We ran RPBE on TaN (P-6m2) (WC-type structure, in compression along [10-10], other stresses relaxed) (remark: not checked against measurements) and found that its ideal compressive strength (first maximum of the true stress) is 99.2 GPa and its nominal compressive strain at the stress maximum is 16.6 %.
When GaN (P63mc) (wurtzite structure, in compression along [0001], other stresses relaxed) is calculated with GGA-PBEsol (remark: not checked against measurements), the ideal compressive strength (first maximum of the true stress) is 30.9 GPa and the nominal compressive strain at the stress maximum is 12 %.
When CoSi2 (Fm-3m) (fluorite-type structure, in compression along [111], other stresses relaxed) is calculated with GGA-PBEsol (remark: not checked against measurements; in r2SCAN an instability sets in before the peak), the ideal compressive strength (first maximum of the true stress) is 57.8 GPa and the nominal compressive strain at the stress maximum is 18 %.
We ran RPBE on InP (F-43m) (in compression along [111], other stresses relaxed) (remark: not checked against measurements) and found that its ideal compressive strength (first maximum of the true stress) is 16.0 GPa and its nominal compressive strain at the stress maximum is 22 %.